Computed values

The reaction O-InMe2* + tBuOH → O-InMe(OtBu)* + CH4 (co-reactant's ligand exchange; following O-H* + InMe3 → O-InMe2* + CH4; the grafted In is bonded to one O and one OH of the surface) on α-cristobalite SiO2(101) surface with 4.9 single silanol groups/nm² (1.63 nm² supercell) was studied in r2SCAN+rVV10, where its change in zero-point energy from the adsorbed initial state to the transition state equals -0.13 eV, its vibrational zero-point contribution to the saddle-point energy relative to the reactants at infinite separation equals -0.12 eV, its ΔE_ZPE for reactant adsorption before reaction equals 0.01 eV and its ΔE_ZPE of reaction, separated products minus separated reactants equals -0.07 eV.

The reaction O-H* + O-InMe2* → (O)2InMe* + CH4 (later ligand exchange; following O-H* + InMe3 → O-InMe2* + CH4; the grafted In is bonded to two O of the surface) on hydroxylated m-HfO2(001) slab carrying 7.6 bridging OH groups per square nanometre (1.06 nm² supercell) was studied in r2SCAN+rVV10, where its zero-point vibrational energy correction to the activation barrier equals -0.15 eV and its zero-point contribution to the reaction energy, products at infinite separation equals -0.04 eV.

The reaction N-H* + SiMe2Cl2 → N-SiMe2Cl* + HCl (first ligand exchange) on (0001)-oriented beta-Si3N4 with surface concentrations of 6.0 NH2/nm2 and 6.0 NH/nm2 (1.50 nm² supercell) was studied in r2SCAN+rVV10, where its change in zero-point energy from the adsorbed initial state to the transition state equals 0.03 eV, its vibrational zero-point contribution to the saddle-point energy relative to the reactants at infinite separation equals 0.07 eV and its ΔE_ZPE for reactant adsorption before reaction equals 0.03 eV.

Within r2SCAN+rVV10, the etch step (*Ge)(*Si)(*SiH)Ge(OH) + H2O(g) + H2O(g) → (*Ge)(*SiH)Ge(OH)2 + *SiH + H2O(g) (H2O breaking the Ge-Si back bond, with a second H2O as the proton's relay) on Si0.5Ge0.5(100)-(2×1), with one H on each dimer atom (at the Ge that starts bonded to O at 1.81, Si at 2.40, Si at 2.48 and Ge at 2.45 Å, whose 2.40 Å bond breaks, 1.22 nm² cell) (remark: one random arrangement of the alloy) is found to have a ΔE_ZPE, adsorbed reactant to TS of -0.17 eV, a transition-state ZPVE relative to that of the separated reactants of 0.03 eV, a ΔE_ZPE (coadsorption of both molecules, before reaction) of 0.19 eV and a zero-point vibrational energy (ZPVE) correction to the reaction energy, with reactants and products at infinite separation of 0.01 eV.

The reaction SiH3Cl(g) → SiH3* + Cl* (dissociative adsorption; SiH3 goes to the Ge rest atom and Cl to the Ge adatom) at an adatom and the nearest rest atom (bare Ge and bare Ge) on clean (111) surface of germanium in its 2×2 adatom reconstruction (1.66 nm² surface cell) was studied in r2SCAN+rVV10, where its change in activation energy on including ZPE, with the adsorbed state as the initial state equals 0.00 eV, its change in the transition-state energy on including ZPE, versus separated reactants equals 0.02 eV, its ΔE_ZPE of adsorption, prior to reaction equals 0.02 eV and its change in zero-point energy from the separated reactants to the product equals 0.00 eV.

Within r2SCAN+rVV10, the reaction H2(g) + Cl* → H* + HCl(g) (exchange with a surface group; the molecule's H atom bonds to the surface group's Cl atom, and the rest of the molecule stays on the surface) at a surface Ga atom on otherwise clean GaP(001)-2×4 with mixed dimers (a neighbouring P bears H, 2.36 nm² cell) is found to have a change in zero-point energy from the adsorbed initial state to the transition state of 0.05 eV, a vibrational zero-point contribution to the saddle-point energy relative to the reactants at infinite separation of 0.09 eV, a ΔE_ZPE for reactant adsorption before reaction of 0.04 eV and a ΔE_ZPE of reaction, separated products minus separated reactants of 0.07 eV.

Within r2SCAN+rVV10, the etch step *AlF + HF(g) → *AlF-F + H (on 1 N) (HF splitting its H-F bond) on AlN(0001) bearing 0.75 F per topmost Al (at a site with one Al that starts bonded to F at 1.67, N at 1.91, N at 1.93 and N at 1.93 Å, 1.00 nm² cell) (remark: the polar slab has an unscreened field; the saddle covers only a later part of the step) is found to have a ΔE_ZPE, adsorbed reactant to TS of -0.07 eV and a transition-state ZPVE relative to that of the separated reactants of 0.00 eV.

Within r2SCAN+rVV10, the etch step (*Si)2SiF2 + Br2(g) → (*Si)SiBrF2 + *SiBr (Br2 breaking the Si-Si back bond; once the site has reacted with 1 F2) on Si(111), with one F on each top Si atom (1.15 nm² cell) (remark: an adsorbed atom starts beneath the surface) is found to have a ΔE_ZPE, adsorbed reactant to TS of -0.01 eV, a transition-state ZPVE relative to that of the separated reactants of 0.00 eV and a ΔZPE_ads (before reaction) of 0.01 eV.

Within r2SCAN+rVV10, the etch step *Ga + *NH2 + HI(g) → *Ga-I + NH3(g) (HI turning NH2 into NH3) on (0001) surface of GaN with three quarters of the topmost gallium atoms capped by NH2 and the remainder by NH3 (1.05 nm² surface cell) (remark: the polar slab has an unscreened field; the saddle covers only a later part of the step; the saddle may be that of another motion) is found to have a ZPE(TS) − ZPE(IS), with IS the start of the reaction path of 0.03 eV and a difference in zero-point vibrational energy between the transition state and the separated reactants of 0.24 eV.